First-principles data

Task: estimate the r2SCAN result for Pd on Al's site in Al [Fm-3m] (remark: the same calculation in PBEsol missed its lab check).
Answer: elastic dipole P, with Pij = P δij (positive for expansion of the host) -2.2 eV

Q: What does PBEsol give for Ti on a lattice site in W [Im-3m] (remark: this method missed its lab check)?
A: The elastic dipole P, with Pij = P δij (positive for expansion of the host) is -1.3 eV.

Task: estimate the RPBE result for a vacancy in fcc Au (remark: the same calculation in PBEsol missed its lab check).
Answer: elastic dipole P, with Pij = P δij (positive for expansion of the host) -5.0 eV

Q: What does r2SCAN give for substitutional Li on the Al site in B2 AlRu (remark: not checked against measurements)?
A: The elastic dipole P, with Pij = P δij (positive for expansion of the host) is -2.0 eV.

Q: What does HSE06 give for Ag on a lattice site in diamond (C) (charge-state-specific ground-state geometry)?
A: The triply degenerate eigenvalue of the elastic dipole tensor (q = 0, > 0 for dilatation of the crystal) is 40.1 eV.

Task: estimate the RPBE result for substitutional Mn on the Sc site in L12 ScAl3 (remark: not checked against measurements).
Answer: elastic dipole P, with Pij = P δij (positive for expansion of the host) -3.9 eV

Task: estimate the r2SCAN result for substitutional Ti on the Ta site in rock salt TaC [Fm-3m] (remark: not checked against measurements).
Answer: elastic dipole P, with Pij = P δij (positive for expansion of the host) -3.5 eV

Task: estimate the r2SCAN result for substitutional Ti on the Si site in zinc blende SiC (charge-state-specific ground-state geometry) (remark: not checked against measurements).
Answer: triply degenerate eigenvalue of the elastic dipole tensor (q = 0, > 0 for dilatation of the crystal) 7.5 eV

Q: What does DD-r2SCAN give for a vacancy in diamond-cubic Ge (charge-state-specific ground-state geometry) (remark: the spin is unsure)?
A: The one third of the trace of the isotropic elastic dipole tensor, Tr(P)/3, in the -1 charge state with the Fermi energy at the valence-band edge (positive if the defect expands the lattice) is -7.1 eV.

Task: estimate the r2SCAN result for Zr on a lattice site in fcc Ag (remark: the same calculation in PBEsol missed its lab check).
Answer: elastic dipole P, with Pij = P δij (positive for expansion of the host) 3.0 eV

Q: What does PBEsol give for Zn on a lattice site in face-centered cubic Co (remark: the same calculation in RPBE missed its lab check)?
A: The elastic dipole P, with Pij = P δij (positive for expansion of the host) is 2.8 eV.

Q: What does r2SCAN give for substitutional Mn on the Al site in B2 AlNi (remark: not checked against measurements)?
A: The elastic dipole P, with Pij = P δij (positive for expansion of the host) is 1.2 eV.

Task: estimate the RPBE result for substitutional S on the Si site in fluorite-type CoSi2 (remark: not checked against measurements).
Answer: elastic dipole P, with Pij = P δij (positive for expansion of the host) 0.6 eV

Q: What does RPBE give for W on Zr's site in rock-salt ZrN [Fm-3m] (remark: not checked against measurements)?
A: The elastic dipole P, with Pij = P δij (positive for expansion of the host) is -6.6 eV.

Q: What does HSE06 give for Tc on a lattice site in diamond cubic Si (charge-state-specific ground-state geometry)?
A: The one third of the trace of the isotropic elastic dipole tensor, Tr(P)/3, in the -1 charge state with the Fermi energy at the valence-band edge (positive if the defect expands the lattice) is -0.2 eV.

Q: What does HSE06 give for Be on B's site in BN [F-43m] (in its lowest form at each charge) (remark: not checked against measurements)?
A: The one third of the trace of the isotropic elastic dipole tensor, Tr(P)/3, in the -1 charge state with the Fermi energy at the valence-band edge (positive if the defect expands the lattice) is 6.8 eV.

Task: estimate the PBEsol result for Ag on a lattice site in Ta [Im-3m] (remark: this method missed its lab check).
Answer: elastic dipole P, with Pij = P δij (positive for expansion of the host) -1.4 eV

Task: estimate the r2SCAN result for substitutional Ta on the Ti site in rock salt TiN (remark: not checked against measurements).
Answer: elastic dipole P, with Pij = P δij (positive for expansion of the host) 5.1 eV

Q: What does r2SCAN give for substitutional Mn on the Si site in zinc blende Si0.5Ge0.5 (ordered alloy, ground-state structure in each charge state) (remark: not checked against measurements)?
A: The one third of the trace of the isotropic elastic dipole tensor, Tr(P)/3, in the -2 charge state with the Fermi energy at the valence-band edge (positive if the defect expands the lattice) is 3.6 eV.

Q: What does RPBE give for Mo on a lattice site in face-centered cubic Ir (remark: the same calculation in PBEsol missed its lab check)?
A: The elastic dipole P, with Pij = P δij (positive for expansion of the host) is 1.8 eV.

Q: What does PBEsol give for Si on Ti's site in rock-salt TiC [Fm-3m] (remark: not checked against measurements)?
A: The elastic dipole P, with Pij = P δij (positive for expansion of the host) is -4.6 eV.

Task: estimate the r2SCAN result for Ge on Si's site in NiSi2 [Fm-3m] (remark: not checked against measurements).
Answer: elastic dipole P, with Pij = P δij (positive for expansion of the host) 3.5 eV

Q: What does PBEsol give for Co on Cu's site in Cu [Fm-3m] (remark: this method missed its lab check)?
A: The elastic dipole P, with Pij = P δij (positive for expansion of the host) is -1.2 eV.

Q: What does DD-r2SCAN give for substitutional N on the O site in rock salt MgO (charge-state-specific ground-state geometry) (remark: not checked against measurements)?
A: The one third of the trace of the isotropic elastic dipole tensor, Tr(P)/3, in the -1 charge state with the Fermi energy at the valence-band edge (positive if the defect expands the lattice) is 5.6 eV.